Calculated properties

LAK on r²SCAN geometries run on amorphous InGaZnO4, O atom (bonded to 1 In and 2 Ga; to 1 In and 3 Ga without the defect; 2.06 Å from the defect) at an O vacancy holding two H (charge 0; as two H on metals; the missing O was bonded to 2 Ga and 1 Zn; nearest metals Ga at 1.9 Å, Zn at 2.1 Å, Ga at 2.5 Å, Ga at 3.1 Å and Zn at 3.4 Å) (remark: such values missed their lab check; a learned potential made the glass; the sign means little, as η is near 1) finished: ¹⁷O QCC (C_Q) = -3.46 MHz